Computed values

amorphous Ga65Ge16W12Mg7 oxide / r2SCAN with HSE06's shift (remark: a learned potential made the glass) / theoretical Tauc band gap: 4.23 eV / index of refraction (n) for 633 nm light: 1.852
a-Hf0.74Ta0.14Ti0.12O2.07 / r2SCAN (remark: a learned potential made the glass) / dielectric constant κ (static): 19.2